DFT results

S4TiV [No. 164], fixed HfVS4 cell by rVV10 -> net magnetic moment 0.17 μB per atom
MnPd2Au [Fm-3m] by TM -> net magnetic moment 1.15 μB per atom
Co3Pt5 [Pmm2] by optB88-vdW -> net magnetic moment 0.89 μB per atom
Cu2Ni2Zn [No. 166] by PBEsol -> net magnetic moment 0.15 μB per atom
MoSe6Y3 [No. 148] by HSE06 (remark: doubtful) -> net magnetic moment 0.30 μB per atom
Ge2NiVZr2 [No. 115] by HSE06 -> net magnetic moment 0.38 μB per atom
GaMn2O6V [No. 146], +1.6% (0001) biaxial strain by OFR2 -> net magnetic moment 1.00 μB per atom
NiPrRhSbSn [No. 129] by HSE06 -> net magnetic moment 0.46 μB per atom
VFeCoRh [Pmmm] by WC -> net magnetic moment 0.30 μB per atom
B2CrGaO6 [No. 148] by PBEsol+SOC -> net magnetic moment 0.30 μB per atom
Fe3GaZn2 [No. 123] by r²SCAN (remark: doubtful) -> net magnetic moment 1.22 μB per atom
Co5Ti [No. 8], +0.75% (010) biaxial strain by PBEsol -> net magnetic moment 0.86 μB per atom
Co6NiPd [Pm], Pm order with 56% unlike pairs by r²SCAN -> net magnetic moment 1.50 μB per atom
KLa2MnO5 [No. 71], magnetic configuration: parallel by SOGGA -> net magnetic moment 0.44 μB per atom
Au3InMn [No. 11] by r²SCAN+rVV10 -> net magnetic moment 0.87 μB per atom
Ni3Co3Ga2 [Pmmm], +3.6% biaxial strain in the (001) plane, other dimensions held by PBEsol -> net magnetic moment 0.63 μB per atom
ordered CoAl0.5In0.5 [No. 164] by PBEsol -> net magnetic moment 0.08 μB per atom
Ir3Mn [No. 139], magnetic configuration: parallel by LDA -> net magnetic moment 0.39 μB per atom
Co4Rh4W [No. 8], -1% (100) biaxial strain by r²SCAN -> net magnetic moment 0.87 μB per atom
L12 Fe3Ga, uniaxial strain ∥ [111]: +0.75% by WC -> net magnetic moment 1.75 μB per atom
MnNi4PtRu2 [No. 123], fixed MnCo2PtNi4 cell by vdW-DF-cx -> net magnetic moment 0.19 μB per atom
CoIn [No. 12] by r²SCAN -> net magnetic moment 0.76 μB per atom
HfNi7 [No. 187] by LDA (VWN) -> net magnetic moment 0.08 μB per atom
CaCu5-type Co5Y, uniaxial strain ∥ [11-20]: +1% by PBEsol -> net magnetic moment 1.14 μB per atom [measured: unstrained Co5Y (CaCu5 type, P6/mmm): saturation moment per atom 1.39 μB (4.2 K)]
NiO2Zn [No. 47] by WC -> net magnetic moment 0.00 μB per atom
IrPu2 [No. 189] by rVV10 -> net magnetic moment 3.72 μB per atom
Ba2PbRuS6 [No. 123], external pressure of 1 GPa by r²SCAN -> net magnetic moment 0.31 μB per atom
InNi6 [No. 148] by r²SCAN -> net magnetic moment 0.51 μB per atom
V2AlB2 [Cmmm] by PBEsol+SOC -> net magnetic moment 0.19 μB per atom
IrCr2SbO8 [Cmmm], on the lattice of IrCr2BiO8 by HSE06 (remark: doubtful) -> net magnetic moment 0.33 μB per atom
CaFeAuSi2 [I-4m2] by PBEsol (remark: not the ground state) -> net magnetic moment 0.33 μB per atom
Ti3MoRu3Co [P4mm], +3% biaxial strain in the (100) plane, other dimensions held by r²SCAN -> net magnetic moment 0.27 μB per atom